Calculated properties

formula & system & functional & remark & magnetic moment of the Mn solute [μB] \\
\hline
Σ9 (221) symmetric tilt grain boundary about the [1$\bar{1}$0] axis in CsCl-type NiAl with Mn in place of Ni & solute coverage 1.35 atoms/nm² & LDA & a lower structure may exist & 2.31 \\
Mn-for-Co substitution at the Σ5 (310)[001] STGB of fluorite-structured CoSi$_2$ & solute coverage 1.12 atoms/nm² & LDA & a lower structure may exist & 2.32 \\
Mn at the Σ3 (112)[1-10] symmetric tilt grain boundary in fcc Ir & substituting for Ir, 5.52 solute atoms per nm² & LDA & - & 2.15 \\
Mn substituting for Ni at the (011) twin boundary in MnP-type NiSi & 3.01 solute atoms per nm² & PBEsol & the functionals differ on the solute's moment & 0.54 \\